Compound  Symmetry  System  Theory  Remark  Top optical phonon [cm⁻¹]
ordered K1.5Rb1.5H2Br  C2  -  PET-MAD-S 1.6 (machine-learned potential)  without LO-TO splitting  624
C26H10N4  P-1  at 8 GPa  r²SCAN+D3(BJ)  without LO-TO splitting  3281
C2H8FN4O4P  Cc  at 1.5 GPa  PET-MAD-S 1.6+D3(BJ) (machine-learned potential)  without LO-TO splitting  3617
Zn4Ga2N  I4_1/amd  -  PET-MAD-S 1.6 (machine-learned potential)  without LO-TO splitting  409
LiLuNiGe  F-43m  -  optB86b-vdW  without LO-TO splitting  397
Y2CoCu  P4/mmm  -  hybrid DFT (HSE06)  not the ground state; doubtful; without LO-TO splitting  166
MgCd2Sc6Ga3  C2/m  -  MACE-MPA-0 (machine-learned potential)  without LO-TO splitting  277
ordered Nb0.75Ta0.25Mo  P4/mmm  -  MACE-MPA-0 (machine-learned potential)  without LO-TO splitting  249
Cs2NaIrCl6  Fm-3m  -  SevenNet-l3i5 (machine-learned potential)  without LO-TO splitting  317
FeCo4Ni  P6/mmm  -  rVV10  without LO-TO splitting  297
ordered Pb3Si0.5Ge0.5O  P4/mmm  -  DFT-PBEsol  without LO-TO splitting  365
LiScRhSb  F-43m  -  BLYP  without LO-TO splitting  338